| formula | case | theory | remark | result |
|---|---|---|---|---|
| bare Co(0001) | surface Co atom (bonded to 9 Co, and to F of the adsorbate; 0.1 Å above the adsorbate-free surface's top heavy atom; one of 3 alike) beside adsorbed atomic F, coverage 1.19 per nm² | r²SCAN on r²SCAN+rVV10 geometries | - | Bader charge on Co in the ground state 0.20 e; QTAIM charge of Co in the presence of the core hole, including the hole's charge 0.06 e; ground-state spin moment localized on Co 1.94 μB; on-site spin magnetic moment μs of Co (XPS final state, with core hole) 0.60 μB |
| additional cobalt atom in the amorphous Ta2O5 matrix | q = 0, cell-to-cell mean | r²SCAN | a learned potential made the glass; charge or spin leaves the guest in some cells; an electronic state is unsure | Bader charge of Co at the transition state of migration 0.82 e; net spin moment at the migration saddle point 1 μB; first-neighbor distance of Co at the saddle point for migration 1.96 angstrom; deformation energy of the glass at the diffusion transition state 1.04 eV |
| SiO2 (amorphous, dried, strained and exposed Si, free OH: 1.4/nm²) | Co atom (bonded to 7 C, and to Si of the surface) of intact adsorbed CoCp(CO)2, coverage 0.69 × 10¹⁴ cm⁻² | r²SCAN on r²SCAN+rVV10 geometries | one small patch, and a learned potential made the glass; the surface is metastable, as it has a lower form; at best metastable, as a reacted form is lower | Bader charge on Co in the ground state 0.47 e; QTAIM charge of Co in the presence of the core hole, including the hole's charge 0.39 e; screening electrons gained by the adsorbate with the core hole (Bader count, which overstates charge transfer) 0.23 |
| additional cobalt atom in the amorphous SnO2 matrix | q = +3, cell-to-cell mean | r²SCAN | a learned potential made the glass | Bader charge of Co at the transition state of migration 1.56 e; net spin moment at the migration saddle point 3 μB; first-neighbor distance of Co at the saddle point for migration 1.81 angstrom; deformation energy of the glass at the diffusion transition state 5.73 eV |
| additional cobalt atom in the amorphous As2Se3 matrix | for q = +1, averaged over cells with only the lowest-energy site of each counted | r²SCAN | a learned potential made the glass; the guest binds to a flaw of the glass in some cells | net Bader charge of Co 0.54 e; total spin magnetic moment 1 μB |
| Al(111) (clean surface) | Co atom (in C5H5Co; bonded to 5 C, and to 4 Al of the surface) of the adsorbed product of the step Co(C5H5)(CO)* → Co(C5H5)* + CO* (earlier: CoCp(CO)2 dissociates at its bond to CO), coverage 0.91 × 10¹⁴ cm⁻² | r²SCAN on r²SCAN+rVV10 geometries | the product may have lower forms | Bader charge on Co in the ground state -1.69 e; QTAIM charge of Co in the presence of the core hole, including the hole's charge -1.30 e; screening electrons gained by the adsorbate with the core hole (Bader count, which overstates charge transfer) 0.60 |
| clean monoclinic HfO2(-111) slab | Co atom (in C12H10Co2O6; bonded to 6 C and Co) of reacted dicobalt hexacarbonyl tert-butylacetylene (rearranged), coverage 0.76 × 10¹⁴ cm⁻² | r²SCAN on r²SCAN+rVV10 geometries | other products may be lower | Bader charge on Co in the ground state 0.57 e |